DFT results

orthorhombic C1 Mo1 Pb1 Sn1 [Pmm2, no. 25] | DFT (PBEsol) | formation energy: 0.76 eV per atom
monoclinic Ge2 Ni1 Pt3 Si2 [Pm, no. 6] | SevenNet-l3i5 (machine-learned potential) | volume: 15.3 Å³ per atom
Cs4PtPd [R-3m] | DFT (PBEsol) | electron effective mass: 0.52 electron masses
perovskite potassium zinc fluoride | GW (G0W0 from PBE) | theoretical smallest direct gap: 9.159 eV